| Crystal | Symmetry | Theory | Largest site-resolved magnetic moment [Bohr magnetons] | Saturation magnetization [T] | Unsigned degree of spin polarisation at E_F [%] | Energy change from FM to the most stable non-FM ordering [meV per magnetic atom] |
|---|---|---|---|---|---|---|
| U2IrGa3 | No. 51 | DFT (PBE) | 1.84 | 0.43 | 43 | 1 |
| UTaN2 | No. 62 | r2SCAN meta-GGA | 1.42 | 0.00 | 0.0 | -5 |
| Sc2FeIr5B2 | P4/mbm | r2SCAN meta-GGA | 3.40 | 0.40 | 29 | 11 |
| Cs2Ag2MnTe4 | No. 21 | r2SCAN meta-GGA | 3.93 | 0.11 | 89 | 40 |